Relaxed structures from a DFT study of these cases:
- bis(ethylcyclopentadienyl)ruthenium adsorbed on a full inhibitor layer of aniline (bound by aniline → C6H6N* + ½ H2; 3.9 per nm²) on Mo(110), with half a layer of O in threefold hollows (2×1)
- the reaction Ru(EtCp)2 → C14H17Ru* + H* (by C-H scission, on the surface's metal atoms; Ru(EtCp)2 = bis(ethylcyclopentadienyl)ruthenium) at a full inhibitor layer of aniline (bound by aniline → C6H6N* + ½ H2; 3.9 per nm²) on Mo(110), with half a layer of O in threefold hollows (2×1)
- the reaction [C6H5N]H* + Ru(EtCp)2 → [C6H5N]Ru(EtCp)* + EtCpH (Ru(EtCp)2 = bis(ethylcyclopentadienyl)ruthenium) at a full inhibitor layer of aniline (bound by aniline → C6H6N* + ½ H2; 3.9 per nm²) on Mo(110), with half a layer of O in threefold hollows (2×1)
- bis(ethylcyclopentadienyl)ruthenium adsorbed on a full inhibitor layer of aniline (bound by aniline → C6H6N* + ½ H2; 3.9 per nm²), less one molecule per cell, on Mo(110), with half a layer of O in threefold hollows (2×1)
- the reaction Ru(EtCp)2 → C14H17Ru* + H* (by C-H scission, on the surface's metal atoms; Ru(EtCp)2 = bis(ethylcyclopentadienyl)ruthenium) at a full inhibitor layer of aniline (bound by aniline → C6H6N* + ½ H2; 3.9 per nm²), less one molecule per cell, on Mo(110), with half a layer of O in threefold hollows (2×1)
- the reaction [C6H5N]H* + Ru(EtCp)2 → [C6H5N]Ru(EtCp)* + EtCpH (Ru(EtCp)2 = bis(ethylcyclopentadienyl)ruthenium) at a full inhibitor layer of aniline (bound by aniline → C6H6N* + ½ H2; 3.9 per nm²), less one molecule per cell, on Mo(110), with half a layer of O in threefold hollows (2×1)

They can include metastable forms and reference structures, such as a clean host or a free molecule. Learned potentials proposed many of the starting structures, and made any amorphous part.

A slab (C56H60Mo104N7O13Ru), relaxed in r2SCAN+rVV10 with the first 52 atoms held:
241
Lattice="13.7045 0 0 -5.4097 13.2607 0 0 0 30" pbc="T T F"
Mo 2.164 0.51 6
Mo 9.016 0.51 6
Mo -0.361 1.53 6
Mo 6.492 1.53 6
Mo 3.967 2.55 6
Mo 10.819 2.55 6
Mo 1.443 3.57 6
Mo 8.295 3.57 6
Mo -1.082 4.59 6
Mo 5.77 4.59 6
Mo 3.246 5.61 6
Mo 10.098 5.61 6
Mo 0.721 6.63 6
Mo 7.573 6.63 6
Mo -1.803 7.65 6
Mo 5.049 7.65 6
Mo 2.525 8.671 6
Mo 9.377 8.671 6
Mo 0 9.691 6
Mo 6.852 9.691 6
Mo -2.525 10.711 6
Mo 4.328 10.711 6
Mo 1.803 11.731 6
Mo 8.655 11.731 6
Mo -0.721 12.751 6
Mo 6.131 12.751 6
Mo 0 0 8.223
Mo 6.852 0 8.223
Mo 4.328 1.02 8.223
Mo 11.18 1.02 8.223
Mo 1.803 2.04 8.223
Mo 8.655 2.04 8.223
Mo -0.721 3.06 8.223
Mo 6.131 3.06 8.223
Mo 3.606 4.08 8.223
Mo 10.459 4.08 8.223
Mo 1.082 5.1 8.223
Mo 7.934 5.1 8.223
Mo -1.443 6.12 8.223
Mo 5.41 6.12 8.223
Mo 2.885 7.14 8.223
Mo 9.737 7.14 8.223
Mo 0.361 8.161 8.223
Mo 7.213 8.161 8.223
Mo -2.164 9.181 8.223
Mo 4.688 9.181 8.223
Mo 2.164 10.201 8.223
Mo 9.016 10.201 8.223
Mo -0.361 11.221 8.223
Mo 6.492 11.221 8.223
Mo -2.885 12.241 8.223
Mo 3.967 12.241 8.223
Mo 2.205 0.514 10.41
Mo 9.043 0.502 10.446
Mo -0.357 1.538 10.425
Mo 10.85 2.559 10.431
Mo 8.295 3.549 10.446
Mo -1.051 4.612 10.433
Mo 5.774 4.569 10.444
Mo 0.761 6.642 10.422
Mo -1.805 7.655 10.449
Mo 9.41 8.674 10.417
Mo 6.848 9.684 10.434
Mo 4.353 10.707 10.43
Mo 1.817 11.732 10.418
Mo 6.145 12.777 10.449
Mo 6.504 1.526 10.506
Mo 3.989 2.55 10.462
Mo 1.466 3.563 10.494
Mo 3.237 5.593 10.451
Mo 10.11 5.609 10.463
Mo 7.579 6.623 10.459
Mo 5.032 7.661 10.504
Mo 2.548 8.683 10.453
Mo 0.008 9.697 10.499
Mo -2.503 10.724 10.475
Mo 8.667 11.732 10.459
Mo -0.716 12.739 10.453
H 3.633 5.658 12.32
Mo 7.398 8.158 12.546
Mo 6.851 0.069 12.635
Mo 1.787 2.048 12.64
Mo 10.476 4.105 12.616
Mo 7.944 5.167 12.571
Mo -1.231 6.088 12.559
Mo 9.009 10.209 12.633
Mo 3.992 12.293 12.605
Mo -5.227 13.239 12.571
Mo 4.304 0.986 12.739
Mo 11.289 1.065 12.698
Mo 8.868 2.065 12.719
Mo -0.714 3.07 12.697
Mo 5.372 6.139 12.732
Mo 0.311 8.221 12.654
Mo 2.327 10.261 12.674
Mo -0.211 11.222 12.704
Mo 6.467 11.211 12.703
Mo -2.793 12.243 12.689
Mo 6.259 3.087 12.828
Mo 3.878 3.897 12.765
Mo 1.127 5.185 12.76
Mo 2.787 7.246 12.803
Mo 9.817 7.181 12.758
Mo -2.231 9.144 12.761
Mo 4.767 9.234 12.768
O 8.475 0.357 13.836
O 0.937 3.469 13.839
O -1.688 4.525 13.81
O 9.526 5.451 13.818
O 6.998 6.554 13.77
O 1.905 8.704 13.849
O 8.125 11.657 13.782
O 5.532 12.676 13.816
O 5.918 1.379 13.891
O 3.312 2.349 13.896
O 4.462 7.602 13.911
O -0.596 9.57 13.85
O -3.153 10.621 13.854
N 12.549 1.663 14.326
H -0.19 1.311 14.441
N 7.925 3.118 14.409
H 8.465 3.983 14.41
N 6.012 9.921 14.39
N 1.248 11.45 14.357
H 2.077 12.053 14.361
N -1.712 12.946 14.384
N 2.022 6.055 14.492
N -2.902 7.915 14.498
H 6.894 9.417 14.557
H -0.777 12.645 14.662
C 4.925 4.483 14.791
H -2.034 7.498 14.839
H 2.829 5.615 14.928
H 4.953 5.585 14.898
H 5.978 4.223 14.951
H 8.304 7.153 15.172
H -4.212 12.236 15.243
H -0.292 5.002 15.327
H 10.216 1.023 15.543
C 1.178 6.555 15.544
C 3.045 0.03 15.605
C 10.048 8.322 15.642
H -1.078 10.841 15.638
C 12.151 1.96 15.665
C 5.606 10.3 15.72
H 6.918 0.959 15.799
C 7.805 2.912 15.813
H 3.138 3.653 15.824
C 8.741 7.875 15.844
C 1.01 11.312 15.757
H 6.819 12.066 15.759
C -0.009 5.894 15.864
C -3.662 12.88 15.912
C 4.17 3.935 16.046
H 4.401 8.558 15.98
H 0.337 2.878 16.102
H 2.487 8.162 16.086
C 10.92 1.556 16.172
H 8.747 4.816 16.181
H 3.063 11.775 16.241
H 4.793 1.018 16.321
H 4.671 3.008 16.313
C 1.565 7.651 16.313
C -0.253 11.064 16.295
C 6.167 11.422 16.331
C 7.251 1.78 16.412
C -0.629 2.592 16.503
H -2.05 9.439 16.488
C 4.78 9.454 16.455
C 3.773 0.741 16.554
C 8.287 3.943 16.637
C -3.079 9.141 16.612
C 2.069 11.584 16.637
C -0.803 6.328 16.922
C 8.008 8.281 16.955
H 6.996 7.916 17.084
C -4.223 13.219 17.139
C 4.172 4.904 17.197
H -1.715 5.787 17.153
C 0.779 8.075 17.372
H -5.226 12.88 17.37
C 10.629 1.776 17.511
H 6.321 5.449 17.46
H 1.991 5.104 17.645
C 5.291 5.618 17.729
C -0.41 7.423 17.681
C -3.812 9.545 17.72
C -0.467 11.154 17.662
C 5.904 11.685 17.669
C 3.204 1.095 17.764
C 7.137 1.72 17.796
C -0.943 2.835 17.83
C 3.003 5.434 17.832
C 4.511 9.733 17.789
H 9.683 1.429 17.903
C 8.575 9.134 17.892
C 8.201 3.856 18.015
H 1.102 8.926 17.958
H -1.47 11.017 18.045
C 1.849 11.644 18.004
C 1.902 0.707 18.063
H 6.341 12.559 18.136
H 6.686 0.841 18.239
C 11.536 2.421 18.343
H 3.852 9.079 18.343
C 5.083 10.839 18.404
H 3.777 1.699 18.454
H -0.221 3.336 18.464
H -1.025 7.768 18.504
H -3.357 10.196 18.457
C 0.576 11.447 18.528
C 7.608 2.746 18.603
H 8.589 4.664 18.626
C 4.816 6.613 18.635
C 3.39 6.502 18.698
H 8.001 9.466 18.748
H 2.68 11.875 18.657
H 1.444 0.982 19.006
H 5.427 7.323 19.173
H 2.722 7.112 19.289
H 11.29 2.595 19.385
H 4.884 11.046 19.45
Ru 4.256 4.71 19.466
H 0.401 11.526 19.595
H 7.535 2.668 19.679
H 0.963 5.056 19.889
H 5.266 1.977 19.979
H 2.627 2.409 20.304
C 4.819 2.829 20.466
C 3.42 3.057 20.643
H 0.576 3.573 20.767
C 0.77 4.642 20.881
C 5.52 3.922 21.057
H 6.59 4.057 21.097
C 3.241 4.289 21.347
H -0.139 5.1 21.273
C 4.549 4.819 21.599
C 1.951 4.892 21.809
H 2.098 5.969 21.94
H 4.757 5.75 22.107
H 1.72 4.495 22.806

A slab (C42H42Mo104N7O13), relaxed in r2SCAN+rVV10 with the first 52 atoms held:
208
Lattice="13.7045 0 0 -5.4097 13.2607 0 0 0 27.5" pbc="T T F"
Mo 2.164 0.51 6
Mo 9.016 0.51 6
Mo -0.361 1.53 6
Mo 6.492 1.53 6
Mo 3.967 2.55 6
Mo 10.819 2.55 6
Mo 1.443 3.57 6
Mo 8.295 3.57 6
Mo -1.082 4.59 6
Mo 5.77 4.59 6
Mo 3.246 5.61 6
Mo 10.098 5.61 6
Mo 0.721 6.63 6
Mo 7.573 6.63 6
Mo -1.803 7.65 6
Mo 5.049 7.65 6
Mo 2.525 8.671 6
Mo 9.377 8.671 6
Mo 0 9.691 6
Mo 6.852 9.691 6
Mo -2.525 10.711 6
Mo 4.328 10.711 6
Mo 1.803 11.731 6
Mo 8.655 11.731 6
Mo -0.721 12.751 6
Mo 6.131 12.751 6
Mo 0 0 8.223
Mo 6.852 0 8.223
Mo 4.328 1.02 8.223
Mo 11.18 1.02 8.223
Mo 1.803 2.04 8.223
Mo 8.655 2.04 8.223
Mo -0.721 3.06 8.223
Mo 6.131 3.06 8.223
Mo 3.606 4.08 8.223
Mo 10.459 4.08 8.223
Mo 1.082 5.1 8.223
Mo 7.934 5.1 8.223
Mo -1.443 6.12 8.223
Mo 5.41 6.12 8.223
Mo 2.885 7.14 8.223
Mo 9.737 7.14 8.223
Mo 0.361 8.161 8.223
Mo 7.213 8.161 8.223
Mo -2.164 9.181 8.223
Mo 4.688 9.181 8.223
Mo 2.164 10.201 8.223
Mo 9.016 10.201 8.223
Mo -0.361 11.221 8.223
Mo 6.492 11.221 8.223
Mo -2.885 12.241 8.223
Mo 3.967 12.241 8.223
Mo 2.199 0.52 10.416
Mo -0.362 1.532 10.441
Mo 3.99 2.572 10.442
Mo 10.843 2.552 10.438
Mo 8.305 3.557 10.437
Mo -1.052 4.605 10.441
Mo 5.798 4.59 10.406
Mo 3.24 5.618 10.44
Mo 0.759 6.636 10.427
Mo -1.8 7.653 10.447
Mo 9.413 8.675 10.427
Mo 4.365 10.705 10.434
Mo 1.81 11.735 10.428
Mo 9.034 0.502 10.467
Mo 6.505 1.541 10.488
Mo 1.439 3.566 10.483
Mo 10.102 5.605 10.477
Mo 7.598 6.633 10.453
Mo 5.042 7.651 10.5
Mo 2.553 8.68 10.456
Mo -0.002 9.697 10.497
Mo 6.857 9.682 10.45
Mo -2.506 10.725 10.476
Mo 8.671 11.732 10.474
Mo -0.72 12.755 10.466
Mo 6.14 12.768 10.456
Mo -1.248 6.092 12.547
Mo 1.774 2.077 12.647
Mo 3.792 4.065 12.551
Mo 10.472 4.103 12.627
Mo 7.924 5.103 12.639
Mo 7.412 8.126 12.553
Mo 2.354 10.194 12.605
Mo 3.986 12.285 12.615
Mo -5.234 13.23 12.579
Mo 6.826 0.006 12.699
Mo 4.271 1.035 12.728
Mo 11.259 1.076 12.729
Mo 8.821 2.062 12.723
Mo -0.737 3.038 12.725
Mo 6.236 3.069 12.677
Mo 5.372 6.124 12.657
Mo 0.346 8.174 12.662
Mo 9.024 10.212 12.657
Mo -0.224 11.18 12.704
Mo 6.464 11.197 12.726
Mo -2.791 12.283 12.733
Mo 1.146 5.131 12.779
Mo 2.841 7.09 12.763
Mo 9.814 7.16 12.764
Mo -2.217 9.136 12.756
Mo 4.76 9.203 12.791
O 8.469 0.369 13.84
O 5.894 1.439 13.839
O 3.38 2.576 13.795
O -1.676 4.546 13.804
O 9.532 5.442 13.842
O 6.978 6.538 13.788
O 1.965 8.64 13.804
O 8.126 11.665 13.802
O 5.521 12.673 13.828
O 0.908 3.43 13.872
O 4.505 7.502 13.878
O -0.568 9.537 13.854
O -3.119 10.631 13.867
N 7.723 3.285 14.312
N 1.152 11.613 14.338
H 2.186 11.64 14.265
N 12.387 1.763 14.422
N 6.003 9.908 14.417
N -1.831 13.16 14.434
H 8.44 4.003 14.478
N 2.124 5.942 14.498
N -2.867 7.901 14.478
H -0.423 1.314 14.64
H 6.86 9.364 14.581
H -1.992 7.492 14.815
H -0.932 12.836 14.787
H 2.938 5.467 14.886
H 8.413 7.025 15.243
H -0.336 5.206 15.329
H 9.855 1.739 15.418
H -4.077 12.083 15.448
C 2.857 0.336 15.596
C 7.112 3.175 15.616
C 1.364 6.504 15.579
C 10.091 8.312 15.628
C 11.924 2.275 15.669
H 6.69 5.281 15.68
H -1.157 11.103 15.656
C 0.944 11.549 15.735
H 7.433 1.068 15.838
C 5.583 10.249 15.754
H 6.459 12.209 15.777
C 0.074 6.053 15.86
C 8.818 7.797 15.877
H 4.749 8.315 16.041
C -3.704 12.926 16.014
H 4.273 1.88 16.056
C 10.584 2.234 16.051
H 2.889 7.899 16.114
H 0.206 2.853 16.239
C 6.64 4.343 16.222
H 3.03 11.904 16.177
C 7.052 1.967 16.303
C -0.315 11.325 16.296
C 3.375 1.369 16.38
C 1.904 7.529 16.353
H -2.053 9.555 16.38
C 5.943 11.456 16.354
C -0.835 2.825 16.541
C -3.06 9.204 16.545
C 4.957 9.265 16.517
C 2.037 11.753 16.593
C -0.674 6.648 16.875
C 8.091 8.21 16.988
H -1.672 6.275 17.082
C 1.082 0.028 17.204
H 7.111 7.786 17.167
C 10.195 2.778 17.272
C 1.16 8.117 17.364
C 6.12 4.3 17.509
H 8.493 12.745 17.522
C 2.747 1.721 17.566
C 6.526 1.934 17.589
H 9.152 2.744 17.56
C -0.138 7.687 17.623
C -3.793 9.618 17.649
C -0.488 11.372 17.672
C 5.655 11.672 17.697
C -1.229 3.352 17.759
H 1.584 8.94 17.927
C 8.624 9.14 17.869
C 4.682 9.48 17.861
C 1.601 1.052 17.985
H 5.763 5.214 17.971
C 1.855 11.779 17.965
H 6.479 0.987 18.112
C 11.134 3.343 18.126
H -1.481 11.232 18.081
H 5.931 12.619 18.15
H 3.164 2.522 18.165
C 6.064 3.095 18.199
H -3.362 10.327 18.346
H -0.484 3.791 18.414
H -0.726 8.161 18.4
H 4.204 8.7 18.442
C 5.035 10.686 18.456
C 0.589 11.599 18.516
H 2.711 11.953 18.604
H 8.049 9.476 18.724
H 1.111 1.333 18.91
H 10.821 3.765 19.074
H 5.664 3.058 19.205
H 4.83 10.854 19.507
H 0.448 11.634 19.59

A slab (C50H54Mo104N6O13Ru), relaxed in r2SCAN+rVV10 with the first 52 atoms held:
228
Lattice="13.7045 0 0 -5.4097 13.2607 0 0 0 30" pbc="T T F"
Mo 2.164 0.51 6
Mo 9.016 0.51 6
Mo -0.361 1.53 6
Mo 6.492 1.53 6
Mo 3.967 2.55 6
Mo 10.819 2.55 6
Mo 1.443 3.57 6
Mo 8.295 3.57 6
Mo -1.082 4.59 6
Mo 5.77 4.59 6
Mo 3.246 5.61 6
Mo 10.098 5.61 6
Mo 0.721 6.63 6
Mo 7.573 6.63 6
Mo -1.803 7.65 6
Mo 5.049 7.65 6
Mo 2.525 8.671 6
Mo 9.377 8.671 6
Mo 0 9.691 6
Mo 6.852 9.691 6
Mo -2.525 10.711 6
Mo 4.328 10.711 6
Mo 1.803 11.731 6
Mo 8.655 11.731 6
Mo -0.721 12.751 6
Mo 6.131 12.751 6
Mo 0 0 8.223
Mo 6.852 0 8.223
Mo 4.328 1.02 8.223
Mo 11.18 1.02 8.223
Mo 1.803 2.04 8.223
Mo 8.655 2.04 8.223
Mo -0.721 3.06 8.223
Mo 6.131 3.06 8.223
Mo 3.606 4.08 8.223
Mo 10.459 4.08 8.223
Mo 1.082 5.1 8.223
Mo 7.934 5.1 8.223
Mo -1.443 6.12 8.223
Mo 5.41 6.12 8.223
Mo 2.885 7.14 8.223
Mo 9.737 7.14 8.223
Mo 0.361 8.161 8.223
Mo 7.213 8.161 8.223
Mo -2.164 9.181 8.223
Mo 4.688 9.181 8.223
Mo 2.164 10.201 8.223
Mo 9.016 10.201 8.223
Mo -0.361 11.221 8.223
Mo 6.492 11.221 8.223
Mo -2.885 12.241 8.223
Mo 3.967 12.241 8.223
Mo 2.198 0.521 10.426
Mo -0.366 1.533 10.448
Mo 3.995 2.564 10.447
Mo 10.856 2.561 10.427
Mo -1.053 4.603 10.449
Mo 5.812 4.591 10.425
Mo 3.24 5.62 10.442
Mo 0.755 6.641 10.43
Mo -1.801 7.649 10.449
Mo 9.417 8.674 10.428
Mo 6.852 9.687 10.44
Mo 4.356 10.713 10.437
Mo 1.824 11.733 10.406
Mo -0.729 12.759 10.447
Mo 9.043 0.509 10.472
Mo 6.487 1.52 10.493
Mo 1.436 3.568 10.488
Mo 8.29 3.564 10.454
Mo 10.091 5.607 10.494
Mo 7.603 6.638 10.451
Mo 5.038 7.651 10.493
Mo 2.545 8.686 10.457
Mo -0.006 9.696 10.478
Mo -2.516 10.722 10.467
Mo 8.671 11.733 10.472
Mo 6.133 12.765 10.466
Mo 3.792 4.056 12.534
Mo -1.252 6.09 12.549
Mo 7.403 8.124 12.54
Mo 8.836 2.004 12.585
Mo 2.317 10.198 12.586
Mo -0.228 11.191 12.599
Mo -5.249 13.225 12.584
Mo 4.287 0.989 12.745
Mo 1.777 2.066 12.656
Mo -0.749 3.027 12.736
Mo 10.431 4.092 12.667
Mo 7.896 5.056 12.743
Mo 5.378 6.143 12.661
Mo 2.84 7.117 12.748
Mo 0.342 8.181 12.676
Mo -2.215 9.153 12.746
Mo 9.012 10.206 12.65
Mo 6.437 11.205 12.719
Mo 3.935 12.239 12.674
Mo -2.8 12.28 12.74
Mo 1.394 13.248 12.669
Mo 11.253 1.05 12.751
Mo 6.186 3.086 12.772
Mo 1.144 5.131 12.776
Mo 9.808 7.152 12.777
Mo 4.766 9.195 12.769
O 8.424 0.416 13.802
O 3.385 2.544 13.792
O -1.671 4.561 13.802
O 6.98 6.596 13.799
O 1.947 8.664 13.829
O -0.529 9.635 13.826
O 8.101 11.641 13.795
O 5.946 1.38 13.87
O 0.902 3.433 13.871
O 9.547 5.464 13.875
O 4.496 7.509 13.872
O -3.138 10.626 13.858
O 5.509 12.656 13.869
N 12.32 1.81 14.446
N 5.934 9.92 14.412
N 7.245 3.866 14.474
N 2.187 5.916 14.477
N -2.822 7.92 14.468
N -1.825 13.089 14.473
H 6.843 9.493 14.617
H -0.514 1.366 14.749
H 8.12 3.441 14.787
H 3.07 5.504 14.779
H -1.935 7.514 14.771
H -0.965 12.678 14.843
H 4.649 3.722 15.202
H -0.408 5.661 15.193
H 8.334 7.481 15.24
H 9.767 1.584 15.337
H -4.247 12.309 15.342
H 3.502 9.446 15.496
C 2.846 0.365 15.577
C 11.745 2.391 15.614
C 6.637 4.425 15.632
C 1.556 6.425 15.644
C 10.236 8.416 15.637
C 5.447 10.356 15.678
H 6.591 1.052 15.915
C 10.394 2.245 15.926
C 5.268 4.309 15.87
C 0.189 6.262 15.87
C 8.891 8.145 15.89
C -3.838 13.147 15.891
H 4.413 1.703 16.143
C 4.18 10.004 16.132
H 7.282 11.361 16.133
H -0.087 3.243 16.209
C 3.415 1.357 16.373
H 8.497 5.19 16.376
H 3.391 7.203 16.44
H -1.694 9.381 16.358
C -1.133 3.126 16.467
C 6.309 11.073 16.514
C 7.436 5.086 16.569
C 2.33 7.067 16.616
C -2.738 9.166 16.561
H 3.221 12.794 16.776
C 6.968 1.019 16.927
H -1.287 11.75 16.865
C 0.861 0.433 16.957
C 4.706 4.858 17.018
C -0.4 6.759 17.03
C 8.279 8.64 17.038
C 9.873 2.871 17.056
H 13.571 0.063 17.182
H 3.641 4.753 17.19
H -1.463 6.617 17.187
H 7.233 8.418 17.217
H 8.825 2.751 17.295
C 8.052 0.212 17.384
C 2.708 1.887 17.443
C 3.812 10.313 17.435
C 12.051 3.718 17.606
H 0.75 10.153 17.566
C 1.424 1.439 17.732
C 6.872 5.614 17.72
C -3.348 9.635 17.716
C 1.744 7.514 17.791
H 2.825 10.041 17.778
C 5.932 11.371 17.814
C -0.822 11.71 17.837
C 10.694 3.612 17.895
C 5.501 5.516 17.947
C 6.5 1.793 18.033
H 5.695 2.511 18.007
C 0.373 7.382 17.998
C 9.008 9.386 17.953
H 3.172 2.645 18.064
C 0.255 10.856 18.219
H -0.997 4.283 18.257
C 4.688 10.969 18.288
H 7.508 6.123 18.435
H -2.768 10.214 18.424
H 2.365 7.978 18.548
H 6.617 11.907 18.462
Ru 0.844 12.937 18.499
H 0.869 1.865 18.559
C 8.254 0.495 18.769
H 10.28 4.088 18.777
H 5.06 5.943 18.84
H 8.53 9.77 18.847
H -0.084 7.76 18.905
C -1.223 12.456 18.987
H -2.02 13.181 19.021
C 7.294 1.475 19.181
H 4.393 11.182 19.308
H 9.026 0.076 19.397
C 0.538 11.071 19.608
H 2.348 9.979 19.815
C -0.387 12.063 20.075
H 5.511 3.43 20.17
C 1.525 10.321 20.447
C 7.197 2.113 20.531
H 7.914 2.943 20.581
H 5.066 1.835 20.776
H 1.043 9.412 20.831
C 5.804 2.635 20.86
H -0.446 12.445 21.083
H 7.517 1.39 21.288
H 2.552 12.041 21.255
C 2.084 11.123 21.616
H 5.766 3.042 21.871
H 2.828 10.545 22.167
H 1.299 11.404 22.32

A slab (C50H54Mo104N6O13Ru), relaxed in r2SCAN+rVV10 with the first 52 atoms held:
228
Lattice="13.7045 0 0 -5.4097 13.2607 0 0 0 30" pbc="T T F"
Mo 2.164 0.51 6
Mo 9.016 0.51 6
Mo -0.361 1.53 6
Mo 6.492 1.53 6
Mo 3.967 2.55 6
Mo 10.819 2.55 6
Mo 1.443 3.57 6
Mo 8.295 3.57 6
Mo -1.082 4.59 6
Mo 5.77 4.59 6
Mo 3.246 5.61 6
Mo 10.098 5.61 6
Mo 0.721 6.63 6
Mo 7.573 6.63 6
Mo -1.803 7.65 6
Mo 5.049 7.65 6
Mo 2.525 8.671 6
Mo 9.377 8.671 6
Mo 0 9.691 6
Mo 6.852 9.691 6
Mo -2.525 10.711 6
Mo 4.328 10.711 6
Mo 1.803 11.731 6
Mo 8.655 11.731 6
Mo -0.721 12.751 6
Mo 6.131 12.751 6
Mo 0 0 8.223
Mo 6.852 0 8.223
Mo 4.328 1.02 8.223
Mo 11.18 1.02 8.223
Mo 1.803 2.04 8.223
Mo 8.655 2.04 8.223
Mo -0.721 3.06 8.223
Mo 6.131 3.06 8.223
Mo 3.606 4.08 8.223
Mo 10.459 4.08 8.223
Mo 1.082 5.1 8.223
Mo 7.934 5.1 8.223
Mo -1.443 6.12 8.223
Mo 5.41 6.12 8.223
Mo 2.885 7.14 8.223
Mo 9.737 7.14 8.223
Mo 0.361 8.161 8.223
Mo 7.213 8.161 8.223
Mo -2.164 9.181 8.223
Mo 4.688 9.181 8.223
Mo 2.164 10.201 8.223
Mo 9.016 10.201 8.223
Mo -0.361 11.221 8.223
Mo 6.492 11.221 8.223
Mo -2.885 12.241 8.223
Mo 3.967 12.241 8.223
Mo 2.197 0.522 10.426
Mo -0.363 1.534 10.448
Mo 3.995 2.564 10.448
Mo 10.858 2.562 10.423
Mo 5.814 4.589 10.426
Mo 3.241 5.619 10.443
Mo 0.755 6.641 10.43
Mo 9.416 8.673 10.43
Mo 6.849 9.686 10.441
Mo 4.358 10.712 10.435
Mo 1.821 11.734 10.402
Mo -0.73 12.759 10.446
Mo 9.042 0.51 10.469
Mo 6.487 1.52 10.496
Mo 1.436 3.569 10.49
Mo 8.29 3.564 10.456
Mo -1.052 4.603 10.451
Mo 10.091 5.607 10.496
Mo 7.603 6.638 10.452
Mo -1.803 7.648 10.45
Mo 5.04 7.648 10.491
Mo 2.548 8.686 10.455
Mo -0.007 9.696 10.476
Mo -2.517 10.721 10.466
Mo 8.67 11.733 10.473
Mo 6.136 12.763 10.465
Mo 3.793 4.055 12.535
Mo 7.399 8.124 12.542
Mo 8.835 2.009 12.582
Mo -1.25 6.091 12.553
Mo 2.31 10.204 12.573
Mo -0.229 11.19 12.597
Mo -5.249 13.224 12.591
Mo 4.292 0.989 12.747
Mo 11.258 1.055 12.732
Mo 1.775 2.069 12.661
Mo -0.75 3.035 12.741
Mo 10.431 4.097 12.666
Mo 7.896 5.055 12.745
Mo 5.38 6.145 12.663
Mo 2.844 7.12 12.742
Mo 0.34 8.181 12.674
Mo -2.216 9.149 12.747
Mo 9.004 10.204 12.653
Mo 6.435 11.187 12.723
Mo 3.934 12.242 12.661
Mo -2.807 12.284 12.735
Mo 1.389 13.25 12.67
Mo 6.186 3.082 12.782
Mo 1.144 5.135 12.78
Mo 9.805 7.155 12.784
Mo 4.761 9.202 12.778
O 8.422 0.412 13.79
O 3.386 2.544 13.794
O -1.673 4.564 13.809
O 6.982 6.599 13.803
O 1.946 8.67 13.818
O -0.531 9.635 13.825
O 8.096 11.638 13.802
O 5.512 12.669 13.841
O 5.95 1.376 13.883
O 0.901 3.437 13.879
O 9.547 5.464 13.878
O 4.499 7.51 13.875
O -3.14 10.632 13.85
N 12.311 1.807 14.442
N 7.246 3.861 14.479
N 2.188 5.934 14.471
N -2.837 7.933 14.48
N 5.849 9.977 14.462
N -1.821 13.08 14.465
H 6.724 9.534 14.745
H -0.511 1.402 14.766
H 8.119 3.43 14.79
H 3.064 5.516 14.786
H -1.963 7.515 14.801
H -0.976 12.64 14.834
H 4.646 3.772 15.215
H 9.793 1.272 15.258
H -0.362 5.582 15.279
H 8.327 7.507 15.287
H -4.28 12.416 15.341
H 3.298 9.846 15.356
C 2.876 0.39 15.567
C 11.645 2.318 15.596
C 6.65 4.443 15.63
C 1.561 6.491 15.622
C 10.218 8.487 15.621
C 5.305 10.578 15.631
C 10.313 2.001 15.866
C 5.276 4.37 15.865
C 0.216 6.251 15.906
C 8.872 8.226 15.886
C -3.836 13.249 15.871
C 3.958 10.459 15.96
H 4.508 1.651 16.116
H 7.197 11.421 16.181
C 3.488 1.369 16.348
H -0.326 3.386 16.262
H 3.353 7.483 16.258
H -1.728 9.523 16.263
H 8.528 5.167 16.368
C 12.344 3.145 16.478
C 2.315 7.279 16.497
C -2.77 9.32 16.483
H 0.312 10.844 16.471
C 6.155 11.316 16.463
C 7.462 5.108 16.554
C 0.875 0.612 16.904
H -1.128 11.769 16.905
C 9.678 2.548 16.976
C 4.72 4.993 16.979
C 8.245 8.823 16.977
H 13.564 0.3 17.125
H 3.651 4.929 17.148
C -0.364 6.786 17.053
C 3.47 11.076 17.109
H 8.641 2.303 17.175
H 7.2 8.606 17.172
C -0.099 11.549 17.2
H 0.468 12.482 17.152
H -1.408 6.581 17.266
C 2.792 1.979 17.381
H 2.422 10.972 17.356
C 1.474 1.62 17.648
C 11.711 3.66 17.6
C 1.735 7.793 17.646
C -3.4 9.906 17.571
C 5.664 11.914 17.61
C 6.903 5.71 17.67
H 5.805 2.297 17.805
C 10.37 3.38 17.847
C 8.953 9.672 17.816
C 5.527 5.674 17.88
C 0.394 7.546 17.932
C 4.316 11.797 17.938
H 3.288 2.725 17.989
H -2.844 10.567 18.226
H 7.734 0.49 18.345
H -1.435 4.297 18.278
H 2.335 8.397 18.319
H 6.329 12.484 18.251
H 0.925 2.107 18.446
H 7.548 6.226 18.372
H -0.631 10.024 18.604
C -0.067 10.963 18.607
H -2.229 12.997 18.576
H 9.869 3.792 18.714
H 5.091 6.158 18.746
H 8.461 10.146 18.657
C 6.222 2.083 18.777
H -0.052 7.933 18.84
H 3.935 12.26 18.839
H 0.956 10.694 18.889
C 7.248 1.132 19.064
C -1.714 12.783 19.498
C -0.635 11.859 19.66
H 10.242 1.069 19.86
C 5.877 2.74 19.996
H 5.145 3.524 20.106
Ru 5.473 0.595 20.195
C 7.547 1.195 20.465
C 3.413 0.117 20.764
C 10.008 1.056 20.928
H 3.212 12.661 20.853
H 2.643 0.847 20.963
C 6.696 2.198 21.032
C -0.262 11.882 21.043
C 8.627 0.445 21.176
H 10.044 2.088 21.281
H 10.787 0.491 21.443
H 0.515 11.28 21.492
C -1.098 12.819 21.723
H 6.688 2.493 22.07
H 8.408 0.434 22.247
H -1.068 13.05 22.776
